{"formula": "WSe2 (2H polytype, P63/mmc) containing 6.7×10²⁰ P atoms per cm³ on 2.08% of its Se lattice sites", "case": "periodically doped bulk layered solid, neutral dopants, cell held at the pristine r2SCAN+rVV10 size and shape, no spin-orbit interaction", "xc": "HSE06 on r²SCAN+rVV10 geometries", "remark": "not checked against measurements", "doped-to-undoped band velocity ratio at the Fermi surface, corrected for supercell band folding": 0.97, "band-unfolding weight on the Fermi surface [%]": 76, "P contribution to the band at the Fermi level [%]": 6.5, "projected weight of the undoped band on the atom to be replaced, at the Fermi surface [%]": 0.5}
{"formula": "Zn2SnO4 (P4122) with 25% of the Sn sites occupied by Si (3.1×10²¹ cm⁻³)", "case": "neutral dopants in a periodic supercell, undoped r2SCAN lattice parameters, without SOC", "xc": "TASK on r²SCAN geometries", "remark": "not checked against measurements", "conduction band velocity normalized to the undoped band's at the level one electron per dopant would reach (corrected for the dopant array's band folding)": 1, "unfolded conduction band (CB) weight at the Fermi level for an electron density equal to the dopant density [%]": 92, "Si character of the conduction band at the Fermi level corresponding to one electron per dopant [%]": 1.0, "pre-doping CB weight on the replaced atom at EF for 1 e⁻ per dopant [%]": 6.4}